Q: What does r2SCAN meta-GGA give for triclinic Ag2CdGeSeTe3 [P1] (remark: doubtful: a label or description may not fit the structure that was computed)?
A: The energy relative to the Cm ordering with 50% unlike pairs is 0.067 meV/atom.